DFT (PBEsol) run on La4AuAg2In in R-3m finished: density of states within about 0.2 eV of the Fermi level = 0.971 states/eV per atom
r2SCAN meta-GGA run on beta-CsPbBr3, [100] axis strained uniaxially by -3% finished: energy relative to the unstrained cell = 1.759 meV/atom, uniaxial stress, positive in tension = -0.442 GPa
r2SCAN+D3(BJ) run on monoclinic Al2Se3S2 in Cm, monoclinic, cell parameters taken from In2Se3S2 finished: theoretical smallest direct gap = 1.619 eV
DFT (PBEsol) run on orthorhombic MnFe8Ni3 in Pmmm, orthorhombic, pressure: 2.5 GPa finished: net magnetic moment = 2.07 μB per atom
PBEsol+SOC run on RbEuSe2 in R-3m finished: net magnetic moment = 1.50 μB per atom
PBEsol+U run on monoclinic Sr2CuF8 in C2/m, monoclinic finished: largest spin moment on one atom = 0.631 μB
r2SCAN-L run on Sn3CdS2Se2 in R-3m finished: theoretical smallest direct gap = 0.267 eV
DFT (PBEsol) run on BaAu in Pnma, +0.75% uniaxial strain along [010] finished: density of states within about 0.2 eV of the Fermi level = 0.624 states/eV per atom, energy relative to the unstrained cell = 0.136 meV/atom, uniaxial stress, positive in tension = 0.176 GPa
r2SCAN meta-GGA run on LuCu2O4 in I41/a, -1% uniaxial strain along [001] finished: density of states within about 0.4 eV of the Fermi level = 0.243 states/eV per atom, spin polarisation near the Fermi level = 88.77 %, largest spin moment on one atom = 0.322 μB, energy relative to the unstrained cell = 1.220 meV/atom, uniaxial stress, positive in tension = -3.437 GPa
PET-OMAD-S (machine-learned potential) run on Cs2Zn2SbP in P-6m2, P-6m2 order with 0% unlike pairs finished: volume = 31.5 Å³ per atom
LAK run on tetragonal In3BiTe2 in I4/mmm, tetragonal finished: volume = 33.2 Å³ per atom
r2SCAN meta-GGA run on post-spinel CaV2O4 finished: formation energy = -2.90 eV per atom
TASK run on tetragonal AgCuHgSiS4 in I-4, tetragonal finished: mean electron effective mass = 0.25 electron masses
r2SCAN+D3(BJ)-ATM run on C4Br4S3 in P-1, +0.75% biaxial strain in the (010) plane finished: energy relative to the unstrained cell = 0.110 meV/atom, mean in-plane stress, positive in tension = 0.113 GPa
vdW-DF-cx run on Mg2AuAlTe4 in I-42m finished: volume = 32.0 Å³ per atom
r2SCAN meta-GGA run on hexagonal TaWMo2Co12 in P-6m2, hexagonal, +2% biaxial strain parallel to (0001) finished: density of states within about 0.4 eV of the Fermi level = 0.684 states/eV per atom, spin polarisation near the Fermi level = -3.04 %, largest spin moment on one atom = 0.660 μB, energy relative to the unstrained cell = 14.83 meV/atom, mean in-plane stress, positive in tension = 10.38 GPa